Calculated properties

Q: What does rev-vdW-DF2 give for the reaction Cu(P(CH3)3)Cp(g) + 1/2 Al(C2H5)3(g) → Cu(s) + 1/2 Al(C2H5)2Cp(g) + 1/2 CpH(g) + P(CH3)3(g) + 1/2 C2H4(g) (remark: this method missed its lab check, putting depositions too far uphill)?
A: The ZPE-uncorrected reaction energy (electronic energies only) is -0.07 eV, the ΔG_rxn (200 °C, each gas at 1 bar) is -0.73 eV, the ΔG_rxn (300 °C, each gas at 1 bar) is -0.85 eV and the ΔG_rxn (400 °C, each gas at 1 bar) is -0.97 eV.

Q: What does r²SCAN ΔSCF give for Ta replacing Hf neighboring La replacing Hf (Ta_Hf–La_Hf) in m-HfO2 (charge 0, atom: O with 1 Ta at 1.93 Å, 1 Hf at 2.11 Å and 1 La at 2.44 Å, 1.9 Å from the defect) (remark: such values missed their lab check)?
A: The oxygen 1s core-electron binding energy minus its value at the same site in the defect-free lattice is 0.08 eV, the O 1s core-level binding energy shift relative to the average over O sites in the perfect crystal is -0.17 eV, the initial-state O 1s binding-energy shift with respect to the corresponding site in the pristine crystal is 0.31 eV and the ΔEB(O 1s) due to final-state effects (vs. the same site in the pristine host) is -0.23 eV.

Task: estimate the transition-state theory on r²SCAN+rVV10 result for a single Cu atom adsorbed at the B step edge (triangular microfacet) of Zn(0001) (remark: this method missed its lab check on barriers).
Answer: per-path rate constant for hopping along the foot of the step at 25 °C 3.3e+06 s⁻¹, per-path rate constant for hopping along the foot of the step at 100 °C 5.2e+07 s⁻¹, per-path rate constant for hopping along the foot of the step at 250 °C 1.2e+09 s⁻¹ and per-path rate constant for hopping along the foot of the step at 400 °C 6.9e+09 s⁻¹

Q: What does HSE06 on r²SCAN geometries give for the 60 Ga atoms in amorphous In-Ga oxide (In:Ga = 1:5) (defect-free, quenched sample 3) (remark: such values missed their lab check; a learned potential made the glass)?
A: The ⁷¹Ga C_Q magnitude averaged over all sites is 17.7 MHz, the average magnitude of C_Q(⁷¹Ga) for the 39 Ga atoms bonded to 4 O is 17.6 MHz and the average magnitude of C_Q(⁷¹Ga) for the 20 Ga atoms bonded to 5 O is 17.7 MHz.

Q: What does r2SCAN give for the C-O interstitial pair in cubic Rh (space group Fm-3m, cubic) (supercell size: 108 sites) (remark: not checked against measurements; may not be converged with the cell's size; only an order of magnitude, with no vibrational entropy)?
A: The log₁₀ Keq for the pairing reaction X + Y ⇌ XY at 100 °C (dilute limit, concentrations normalized per host atom) is 1.4 and the log₁₀ Keq for the pairing reaction X + Y ⇌ XY at 400 °C (dilute limit, concentrations normalized per host atom) is 1.3.

Q: What does RPBE on r²SCAN geometries give for Os impurity in trigonal Ta2N (space group P-31m, trigonal) (rich limits from the elemental reference phases or the onset of spontaneous vacancy formation, neglecting secondary compound phases) (remark: not checked against measurements)?
A: The activation energy for interstitial diffusion at equilibrium under Ta-rich conditions, referenced to the most stable site is 5.43 eV and the activation energy for interstitial diffusion at equilibrium under N-rich conditions, referenced to the most stable site is 6.60 eV.

Q: What does PBEsol give for the band of the rock of CH3 bonded to Si (mixed with the antisymmetric Si-C stretch of CH3 bonded to Si; the 2nd highest in wavenumber of 3 such; 2 modes per cell) at the reacting site after the step O-H* + SiMe3(NMe2) → O-SiMe3* + HNMe2 on Si(100)-(2×1) with coadsorbed OH and H (one pair per dimer, all OH along one edge of the dimer row) (cell covering 1.2 square nanometres) (remark: not checked against measurements; the product may have lower forms)?
A: The infrared intensity per cell for polarization perpendicular to the surface is 0.7 km/mol.

Q: What does RPBE + transition-state theory with a kT/h prefactor give for an O dangling bond (backed by three Hf) near the interface of amorphous HfO2 on monolayer MoS2 (1.8 Å into the amorphous HfO2 from interface 1, total charge 0, reaction: O-H → bare O + H on a nearby anion) (remark: one path at one site in one model; not checked against measurements)?
A: The log10 of the forward rate constant (s⁻¹) from the ZPE-corrected barrier at 125 °C is 4.9, the log10 of the forward rate constant (s⁻¹) from the ZPE-corrected barrier at 400 °C is 8.4, the common logarithm of the zero-point-corrected back-reaction rate in s⁻¹ at 125 °C is -0.2 and the common logarithm of the zero-point-corrected back-reaction rate in s⁻¹ at 400 °C is 5.4.

Q: What does HISS give for an N dangling bond (backed by two Si) near the interface of Si3N4 on Si(001) (3.0 Å into the amorphous Si3N4 from interface 1, total charge 0, reaction: N-H + H′2 → N-H′ + HH′) (remark: one path at one site in one model; the products have a lower arrangement; not checked against measurements)?
A: The ETS − EFS is 1.79 eV and the reaction energy is 0.40 eV.

Task: estimate the r²SCAN ΔSCF on HSE06 geometries result for an O atom (bonded to 2 Zn at 1.87 to 2.12 Å, 1 Ga at 1.90 Å and 1 In at 2.29 Å; 4.5 Å from the defect's centre; 1.4 Å into the amorphous InGaZnO4 from the interface) at an O vacancy (charge +2; 2.4 Å into the amorphous InGaZnO4 from the interface) in a stack of a-HfO2 on a-InGaZnO4 (remark: atoms' shifts narrowly missed their lab check; one small model of the interface; includes a wider rearrangement of the stack; atoms move off their sites).
Answer: ΔEB(O 1s) relative to the same atom in the defect-free system 0.81 eV

Task: estimate the ωB97M-V/SMD//B3LYP-D4 result for the intermediate in the aqueous cleavage of the Ge-O bond of Ge(OH)3-OSiH3 (a cluster model of SiGe's oxide) by F⁻ (4 further explicit waters, etchant at 1 mol/L, associative path; at this point: adduct).
Answer: Wiberg bond index of the Ge–O bond to the leaving group 0.57, IAO charge on the central Ge atom 1.75 e, net atomic charge of the leaving O from IAO population analysis -0.99 e and Wiberg bond index (WBI) for the new Ge-F bond 0.43

Task: estimate the HSE06//r²SCAN+rVV10 result for the removal of one surface atom as SnBr4(g) on initially bare rutile SnO2(110), after replacing 4.7 O per nm² by 2 Br each (1.29 nm² cell) (remark: not checked against measurements; an upper bound; sensitive to the slab's thickness).
Answer: ΔE_removal at the most favorable site found, with any ligands drawn from the surface 0.26 eV